crystal; space group; system; functional; remark; E_vac − EF [eV]; experiment
CoPt2Ni3; -; (100) surface slab, approximately 13 Å thick, indexed in the ordered unit cell, with Pd on the outermost Pt sites; GGA-PBE; -; 4.87; -
Ni (001) surface; No. 225; 3.5 Å thick film; GGA-PBEsol; -; 4.94; work function = 5.22 eV ((001) face)
HfSn3Te6S2; -; sheet; r²SCAN; doubtful; 5.48; -
Fe; -; (111) surface slab, thickness ≈ 8 Å, Co substituted for the outermost Fe; GGA-PBEsol; -; 5.33; -
RhCo; R-3m; (10-10) surface, 3.8 Å film; GGA-PBE; -; 4.71; -
CaCdPb (10-10) surface; No. 189; 13.3 Å thick film; GGA-PBE; -; 2.66; -
TiCo2Mn (110) surface; No. 225; 4.0 Å thick film; revPBE; doubtful; 3.74; -
ordered NiGe0.5Si0.5 (100) surface; No. 4; 4.5 Å thick film; r²SCAN; -; 4.66; -